Computed values

When rhombohedral Rb4STe (R-3m, No. 166) is calculated with DFT-LDA, the computed VBM–CBM gap is 1.51 eV.

We ran HSE on monoclinic Li2GaRhO4 (P2/m, No. 10) and found that its computed VBM–CBM gap is 3.56 eV.

When monoclinic Ga2AlInP4 (Cm, No. 8) is calculated with DSH, the computed VBM–CBM gap is 1.25 eV.

We ran revTPSS on tetragonal Hg2GeSiAs4 (I-4, No. 82) (uniaxially strained by +2% along [001]) and found that its computed VBM–CBM gap is 0.00 eV.

We ran optB88-vdW on monoclinic Sr5AsP7 (Cm, No. 8) and found that its computed VBM–CBM gap is 0.97 eV.

We ran WC on orthorhombic MgTi2Pt2 (Immm, No. 71) (constrained to the MgSc2Pt2 lattice) and found that its computed VBM–CBM gap is 0.00 eV.

When rhombohedral BiGaF6 (R-3, No. 148) (-0.5% (11-20) biaxial strain) is calculated with PBE0+SOC (remark: doubtful: the k-points may have missed a band edge, or a crossing of bands), the computed VBM–CBM gap is 6.33 eV.

We ran AM05 on hexagonal Hf4AlB2Te (P-6m2, No. 187) and found that its computed VBM–CBM gap is 0.00 eV.